With r2SCAN, we obtain for TcP3 [Pnma, No. 62] a volume of 15 Å^3/atom.